When karrooite (MgTi₂O₅) is calculated with r²SCAN, the longest O–X distance (X = first-shell neighbor) is 2.195 Å. We ran LAK on hexagonal PtPd₃Ge₂ (platinum palladium germanide) in No. 187 and found that its DOS within ~0.2 eV of EF is 0.413 states/eV per atom. We ran HSE03 on orthorhombic MgPb₃S₃Se in No. 47 and found that its calculated minimum direct band gap is 0.460 eV. When SnGe3Se3Te in Pm (+2.4% biaxial strain in the (001) plane) is calculated with r²SCAN+rVV10, the mean atomic volume is 27 Å³/atom. When rhombohedral In₃Te₄ (indium telluride) in No. 166 (applied [112̄0]–[0001] shear of +4.5%) is calculated with HSE06+D3(BJ), the DOS within ~0.2 eV of EF is 0.186 states/eV per atom, the strain energy per atom is 3.670 meV/atom and the shear stress component is 0.875 GPa. We ran MACE-MPA-0 (machine-learned potential) on Co3CuPtNi3 in Fmmm and found that its Hill shear modulus is 98.65 GPa, its isotropic Young's modulus in the Voigt–Reuss–Hill (VRH) scheme is 253.8 GPa, its ν (Hill average) is 0.286, its longitudinal acoustic velocity (polycrystalline average) is 5.536 km s⁻¹, its speed of sound (shear waves, polycrystal) is 3.031 km s⁻¹ and its ΘD (elastic) is 441.7 K. When cubic MnRhCoSi (manganese rhodium cobalt silicide) in No. 216 ((001) in-plane biaxial strain of -2%) is calculated with r²SCAN, the mean atomic volume is 12 Å³/atom. We ran GGA-PBEsol on InGaAlSb3 in Pm and found that its ρ is 6.006 g/cc and its ⟨dNN⟩ is 2.739 Å. We ran GGA-PBEsol on VO₂(R) (under uniaxial strain of +3% in the [110] direction) and found that its DOS within ~0.2 eV of EF is 0.539 states/eV per atom, its spin polarisation near the Fermi level is 75.72 %, its maximum local spin moment is 1.028 Bohr magnetons, its strain energy per atom is 11.65 meV/atom and its stress along the uniaxial loading direction (positive for tension) is 12.76 GPa. We ran SG4 on ZrPd5Ga in P4/mmm and found that its calculated E_gap is 0.0 eV. When monoclinic Co-Pt-Ni compound CoPt₃Ni₄ in No. 12 is calculated with GGA-PBEsol, the net magnetization is 0.7 μB/atom. We ran PBE0 on C16H11N3 in P-1 (at 2 GPa) and found that its calculated minimum direct band gap is 3.090 eV. When tetragonal Sr₂AlTaO₆ (strontium aluminum tantalum oxide) in No. 123 (P4/mmm ordered phase, 67% dissimilar pairs) is calculated with HSE, the calculated E_gap is 4.2 eV. When orthorhombic SrCaY₄O₈ (strontium calcium yttrium oxide) in No. 38 ((001) in-plane biaxial strain of +1.2%) is calculated with PET-OMAD-S (machine-learned potential), the mean atomic volume is 14 Å³/atom. When rhombohedral CsTcI₆ (cesium technetium iodide) in No. 166 is calculated with GGA-PBEsol, the mean atomic volume is 41 Å³/atom. We ran r²SCAN+rVV10 on orthorhombic AuNCO in No. 63 and found that its mean atomic volume is 15 Å³/atom. When VTi2Si3C6 in P3m1 is calculated with GGA-PBEsol, the DOS within ~0.4 eV of EF is 0.305 states/eV per atom. We ran GGA-PBEsol on tetragonal YUO₄ (yttrium uranium oxide) in No. 123 ((001) in-plane biaxial strain of +2.4%, no out-of-plane cell relaxation) and found that its ⟨dNN⟩ is 2.304 Å, its shortest bond length from Y to its first coordination sphere is 2.364 Å and its longest Y–X distance (X = first-shell neighbor) is 2.364 Å. We ran revTPSS on monoclinic TaSn₂PtS₈ (tantalum tin platinum sulfide) in No. 10 (remark: doubtful: it includes the strain energy of another functional's geometry) and found that its formation energy per atom is -0.5 eV per atom. We ran SevenNet-l3i5 (machine-learned potential) on UCo2Ge2 in I4/mmm (+1.6% biaxial strain in the (001) plane) (remark: without LO-TO splitting) and found that its highest-frequency Γ mode without LO–TO splitting is 271 cm-1. When trigonal Mn₃STe₂ in No. 156 is calculated with MACE-MPA-0 (machine-learned potential) (remark: without LO-TO splitting), the highest-frequency Γ mode without LO–TO splitting is 282 cm-1. When Ca3Ga in P4/mmm is calculated with GGA-PBEsol, the DOS within ~0.2 eV of EF is 0.836 states/eV per atom, the mean Fermi speed is 3.886 10⁵ m/s, the Hill shear modulus is 16.61 GPa, the isotropic Young's modulus in the Voigt–Reuss–Hill (VRH) scheme is 40.93 GPa, the elastic constant C11 is 53.22 GPa and the elastic constant C12 is 5.94 GPa. When orthorhombic Nb₄Mn₄As₇ (niobium manganese arsenide) in No. 42 is calculated with GGA-PBE, the formation energy per atom is -0.3 eV per atom. We ran HSE on Cr2GaN in R3m and found that its calculated E_gap is 0.0 eV.